First-principles data

With M08-SO, we obtain for Nb2 O6 Pb1 (Pmma) a computed lowest direct band-gap energy E_dir of 6.715 eV. With PBEsol+SOC, we obtain for Al2 Ga1 O6 Sc1 (P-3m1) (uniaxial [0001] strain of +3%) a computed lowest direct band-gap energy E_dir of 3.348 eV. With SCAN+rVV10, we obtain for C4H10N4O2 (P-1) (under 2 GPa) (remark: doubtful: the cell may not be fully relaxed) a computed lowest direct band-gap energy E_dir of 5.376 eV. Calculations on Ba1 Bi2 O4 (Fd-3m) (in the BaLu2O4 lattice) with HSE06 hybrid DFT yield a computed lowest direct band-gap energy E_dir of 2.200 eV. Calculations on Mo2 Se3 Te5 W2 (Cm) with HSE06 hybrid DFT yield a computed lowest direct band-gap energy E_dir of 1.389 eV. With r²SCAN+D3(BJ), we obtain for C4H8N2S2 (C2/c) (under 2 GPa) a computed lowest direct band-gap energy E_dir of 4.055 eV. Calculations on C18H12N4 (P-1) with HISS yield a computed lowest direct band-gap energy E_dir of 2.601 eV. Calculations on F6 Pb1 Rb1 Rh1 (F-43m) with GLLB-SC yield a computed lowest direct band-gap energy E_dir of 4.029 eV. Calculations on Ba3 Cl14 Sr1 Zn3 (P31m) with PBEsol+D3 yield a computed lowest direct band-gap energy E_dir of 4.082 eV. Calculations on C6 Cl4 S4 (P2_1/c) with r²SCAN+D3(BJ) yield a computed lowest direct band-gap energy E_dir of 1.229 eV. Calculations on Cd1 Cs4 H2 Sb2 Zn1 (Pm) (uniaxial [001] strain of -1%) with HSE06 hybrid DFT yield a computed lowest direct band-gap energy E_dir of 1.938 eV. With HSE06 hybrid DFT, we obtain for InGa2Sc3N6 (Amm2) (-1% biaxial strain in the (001) plane) a computed lowest direct band-gap energy E_dir of 1.481 eV. With DD-r²SCANH, we obtain for Ag2 Li1 Nb1 Se4 (P-42m) a computed lowest direct band-gap energy E_dir of 2.640 eV. With PBEsol+D3, we obtain for F6 Ge1 Li1 Rb1 (P312) ((11-20) plane strained biaxially by +1%) a computed lowest direct band-gap energy E_dir of 5.921 eV. With B3LYP, we obtain for AlIn2GaP3Sb (Pm) (+0.8% biaxial strain in the (001) plane) a computed lowest direct band-gap energy E_dir of 1.488 eV. Calculations on BaCaAsH (P63mc) with PBEsol+D3 yield a computed lowest direct band-gap energy E_dir of 1.754 eV. Calculations on Ca2 O4 Ti1 (I4/mmm) with HSE03 yield a computed lowest direct band-gap energy E_dir of 3.537 eV. Calculations on Bi1 In1 Se2 (R-3m) with HSE06 hybrid DFT (remark: doubtful: the k-points may have missed a band edge, or a crossing of bands) yield a computed lowest direct band-gap energy E_dir of 0.159 eV. With r2SCAN meta-GGA, we obtain for Ga1 In1 Li2 S1 Se3 (P1) a computed lowest direct band-gap energy E_dir of 2.528 eV. With B3PW91, we obtain for FrNa2LiCu2P2 (C2/m) (at 4 GPa) (remark: doubtful) a computed lowest direct band-gap energy E_dir of 1.435 eV and a 50th-percentile optical transition energy of 4.412 eV. Calculations on Ge3 Si4 Sn1 (Pmm2) (+4.5% (010) biaxial strain, out-of-plane dimension fixed) with B3LYP yield a computed lowest direct band-gap energy E_dir of 1.195 eV. With HSE06+D3(BJ), we obtain for C12 F8 N4 S2 (C2/m) (under 3 GPa) a computed lowest direct band-gap energy E_dir of 1.295 eV. With DFT-LDA, we obtain for Ba3 F8 O6 Sr1 W2 (P1) a computed lowest direct band-gap energy E_dir of 3.706 eV. Calculations on PbSnTe2 (Amm2) with vdW-DF2 yield a computed lowest direct band-gap energy E_dir of 0.815 eV. With TPSSh, we obtain for YSc4InN6 (P3m1) a computed lowest direct band-gap energy E_dir of 1.881 eV. With HSE06 hybrid DFT, we obtain for Ge4 Se1 Sn2 Te5 (P3m1) a computed lowest direct band-gap energy E_dir of 0.634 eV and a harmonic average of the effective mass of holes over crystal directions of 0.370 m_e. Calculations on GeS2 (P21/c) (on the lattice of SiS2) with Hartree-Fock yield a computed lowest direct band-gap energy E_dir of 9.663 eV. With DD-r²SCANH, we obtain for C5H11NO5 (Cc) (at 4 GPa) a computed lowest direct band-gap energy E_dir of 9.192 eV. Calculations on Hf1 O2 Se2 Zr1 (Pmm2) (under 10 GPa) with DFT-LDA yield a computed lowest direct band-gap energy E_dir of 0.691 eV. With TASK, we obtain for Ag3 As1 S4 (Pmn2_1) a computed lowest direct band-gap energy E_dir of 1.359 eV. Calculations on Pb4ZnSe5 (R-3m) (on the lattice of Pb4CdSe5) with HSE06 hybrid DFT yield a computed lowest direct band-gap energy E_dir of 0.727 eV. Calculations on AgNCO (Pm) with MGGAC yield a computed lowest direct band-gap energy E_dir of 2.256 eV.